Ba2Pb2HfZr3O12 (No. 115) by SevenNet-l3i5 (machine-learned potential) (remark: doubtful: the cell and its end members may not have kept one structure) => mixing energy relative to BaPbHf2O6 and BaPbZr2O6 in the Fm-3m structure -0.364 meV/atom